{"formula": "AgGe(NH3)I3", "sg": "Cc", "xc": "HSE", "theoretical smallest direct band-gap energy E_g,dir [eV]": 2.15, "theoretical density [g/cc]": 3.85, "formation energy ΔE_cp relative to the most competing phases [meV atom⁻¹]": 50}
{"formula": "Sr3Ni2In3", "sg": "C2/m", "xc": "r²SCAN", "theoretical density [g/cc]": 5.54, "formation energy ΔE_cp relative to the most competing phases [meV atom⁻¹]": 41, "cohesive energy of the solid [eV atom⁻¹]": 3.12, "D(E_F) [per eV per atom]": 0.48}
{"formula": "WGa2", "sg": "I4/mmm", "xc": "r²SCAN", "formation energy from the elements [eV atom⁻¹]": 0.28}
{"formula": "Rh2Ir2Si3As", "sg": "Pc", "case": "(100) surface", "xc": "r²SCAN", "remark": "on the Si side of (100), with the saddle 0.50 eV below the gas", "r²SCAN barrier height E_b for dissociative chemisorption of gaseous H2O [eV]": 0.00}
{"formula": "Nb2O5", "sg": "P21/c", "xc": "r²SCAN", "Wulff-averaged surface energy [J m⁻²]": 0.72, "percentage of total facet area from the dominant form in the equilibrium morphology [%]": 56, "flatness of the Wulff polyhedron": 1.01, "Wulff shape elongation": 1.36, "sphericity (Wulff construction)": 0.85, "formation energy at a particle size of 5 nm [eV atom⁻¹]": -2.774}
{"formula": "CuTaO3", "sg": "C2/m", "xc": "r²SCAN", "Wulff-averaged surface energy [J m⁻²]": 0.72, "percentage of total facet area from the dominant form in the equilibrium morphology [%]": 36, "flatness of the Wulff polyhedron": 1.19, "Wulff shape elongation": 1.02, "sphericity (Wulff construction)": 0.92, "formation energy at a particle size of 5 nm [eV atom⁻¹]": -2.185}
{"formula": "MAX-phase Sc2GaC", "xc": "r²SCAN", "bulk modulus [GPa]": 93}
{"formula": "Na2TaAs2", "sg": "Ibam", "xc": "GGA-PBEsol", "theoretical density [g/cc]": 4.94, "formation energy ΔE_cp relative to the most competing phases [meV atom⁻¹]": 197, "D(E_F) [per eV per atom]": 0.52}
{"formula": "Ca2Al6O11", "sg": "C2/m", "xc": "r²SCAN", "high-frequency dielectric constant ε_∞ (r2SCAN)": 3.06}
{"formula": "TlSbO4", "sg": "C2/c", "xc": "r²SCAN", "atomic volume [Å³/atom]": 13.4}
{"formula": "CdScTeS", "sg": "I4/mmm", "xc": "r²SCAN", "modulus of rigidity [GPa]": 19, "Young's modulus (Y) [GPa]": 50}
{"formula": "Ru5Si4", "sg": "Pnma", "xc": "r²SCAN", "theoretical density [g/cc]": 9.01, "formation energy ΔE_cp relative to the most competing phases [meV atom⁻¹]": 6, "cohesive energy of the solid [eV atom⁻¹]": 6.15, "D(E_F) [per eV per atom]": 0.33}
{"formula": "Hf2ZnN", "sg": "Cmcm", "xc": "r²SCAN", "formation energy from the elements [eV atom⁻¹]": -1.12}
{"formula": "MgGeAs2", "sg": "I-42d", "xc": "r2SCAN+rVV10", "theoretical density [g/cc]": 4.20, "formation energy ΔE_cp relative to the most competing phases [meV atom⁻¹]": 13, "cohesive energy of the solid [eV atom⁻¹]": 3.35}
{"formula": "Ce4Bi2O", "sg": "I4/mmm", "xc": "r2SCAN+rVV10", "remark": "the magnetic order is undecided", "total magnetic moment per atom [μB per atom]": 1.05}
{"formula": "Zn3Sn2Ge5P6", "sg": "I-43m", "xc": "r2SCAN+rVV10", "bulk modulus [GPa]": 77}
{"formula": "ordered W0.5Mo0.5O3 (010) surface", "sg": "Pmn21", "xc": "HSE06, as a correction to r2SCAN+rVV10", "ionization energy (HSE06) [eV]": 9.21, "HSE06 electron affinity [eV]": 6.61}
{"formula": "Mn3FeCo4As2", "sg": "I4/mmm", "xc": "r²SCAN", "atomic volume [Å³/atom]": 13.2}
{"formula": "LaNi5", "sg": "P6/mmm", "expt.": "density 8.3 g/cm³ (298 K, as-cast)", "xc": "DFT-LDA", "theoretical density [g/cc]": 9.06, "formation energy ΔE_cp relative to the most competing phases [meV atom⁻¹]": -25, "D(E_F) [per eV per atom]": 1.28}
{"formula": "MgCd2Se3", "sg": "Imm2", "xc": "r2SCAN+rVV10", "bulk modulus [GPa]": 53}
{"formula": "CsAlS3", "sg": "P21/c", "xc": "r2SCAN+rVV10", "atomic volume [Å³/atom]": 27.9}
{"formula": "SrLa2BeN3", "sg": "P4/mmm", "xc": "GGA-PBEsol", "total magnetic moment per atom [μB per atom]": 0.00}
{"formula": "Zn4Ta2O9", "sg": "C2/c", "xc": "r²SCAN", "modulus of rigidity [GPa]": 49, "Young's modulus (Y) [GPa]": 133}
{"formula": "MgNb35N18", "sg": "Cm", "xc": "r²SCAN", "theoretical density [g/cc]": 8.06, "formation energy ΔE_cp relative to the most competing phases [meV atom⁻¹]": 16, "cohesive energy of the solid [eV atom⁻¹]": 6.83, "D(E_F) [per eV per atom]": 0.36}
{"formula": "Sb8Se9S3", "sg": "P-1", "xc": "HSE06+D3", "total magnetic moment per atom [μB per atom]": 0.00}
{"formula": "Dy16O23(O2)", "sg": "P1", "case": "(3-11)-oriented surface", "xc": "r²SCAN", "remark": "may be polar", "surface energy per unit area [J m⁻²]": 1.14}
{"formula": "BiAuO2", "sg": "Pnma", "xc": "r²SCAN", "atomic volume [Å³/atom]": 17.9}
{"formula": "MnPtBi", "sg": "F-43m", "xc": "r2SCAN+rVV10", "total magnetic moment per atom [μB per atom]": 1.42}
{"formula": "ordered Hg0.5Cd0.5SiAs2", "sg": "Pc", "xc": "r²SCAN", "theoretical density [g/cc]": 5.77, "formation energy ΔE_cp relative to the most competing phases [meV atom⁻¹]": 24, "cohesive energy of the solid [eV atom⁻¹]": 2.91}
{"formula": "Sc2MgC", "sg": "R-3m", "case": "O in dilute solid solution", "xc": "r²SCAN", "heat of solution of oxygen on the carbon sublattice [eV]": -6.56, "ΔH_sol(O on C site) at saturation [eV]": 0.22, "O_C defect relaxation volume ΔV_rel [Å3]": -8.5}
{"formula": "CoPdN", "sg": "P4/mmm", "xc": "r²SCAN", "theoretical density [g/cc]": 9.33, "formation energy ΔE_cp relative to the most competing phases [meV atom⁻¹]": 240, "cohesive energy of the solid [eV atom⁻¹]": 4.32, "D(E_F) [per eV per atom]": 0.67}
{"formula": "ThGa", "sg": "I41/amd", "xc": "revTPSS", "theoretical density [g/cc]": 10.05, "D(E_F) [per eV per atom]": 1.03}